Calculated properties

| Compound | Case | Method | Pd off-site displacement, q = -4 [Å] |
|---|---|---|---|
| alpha-quartz silicon(IV) oxide | palladium substituting for silicon (Pd_Si) | DD-RSH-CAM | 1.31 |